First-principles data

| Formula | Case | Functional | Remark | Activation energy of the defect's diffusivity at charge +1, 100 to 400 °C [eV] | log10 of the Arrhenius prefactor of the diffusivity in cm²/s for charge +1 between 100 and 400 °C |
|---|---|---|---|---|---|
| H interstitial in amorphous InGaZnO4 (cooling rate 3 K/ps) | N = 168 atoms, sample 5 | HSE06 (relaxed in HSE06) + transition-state theory with r2SCAN prefactors | a learned potential made the glass; the activation energy is too high, to judge by measurements; the highest saddle's energy is only estimated | 1.01 | -1.7 |